First-principles data

Pb$_3$VPO$_8$ (R3m) by rev-vdW-DF2 → cell volume per atom 14 Å3/atom